| formula | case | functional | remark | average O 1s XPS binding-energy shift (initial-state approximation, referenced to the same atoms without the defect) [eV] |
|---|---|---|---|---|
| underdense amorphous InGaZnO4 of density 5.53 g/cm³ | 16 non-hydroxyl O atoms (those within 4 Å of the defect) at an O vacancy holding two H (charge +2; as one H on metal and a hydroxyl; the missing O was bonded to 3 In and 1 Ga; nearest metals Ga at 1.9 Å, In at 2.3 Å, In at 2.4 Å, In at 2.6 Å and In at 3.5 Å) | r²SCAN | not checked against measurements; a learned potential made the glass; includes a lasting rearrangement of the glass; without the cell's charged background, about 0.2 eV higher per unit of positive charge | 0.15 |